crystal & case & method & remark & result \\
\hline
a regular Si atom (as a self-trapping site) near the interface of amorphous SiO2 on amorphous InGaZnO4 & 0.1 Å into the amorphous InGaZnO4 from interface 2, at a site bonded to 4 O, Fermi level at the VBM of amorphous InGaZnO4 & r2SCAN & one site in one model; not checked against measurements & formation energy referenced to the neutral as-built site, charge state 0 0.00 eV \\
regular Si atom (as a self-trapping site) near the interface of amorphous HfO2 on amorphous SiO2 & 2.2 Å into the amorphous SiO2 from interface 1, at a site bonded to 4 O, Fermi level at the VBM of amorphous HfO2 & HSE06 & one site in one model; not checked against measurements & formation energy referenced to the neutral as-built site, charge state 0 0.00 eV; formation energy referenced to the neutral as-built site, charge state -1 5.77 eV; formation energy referenced to the neutral as-built site, charge state -2 11.08 eV \\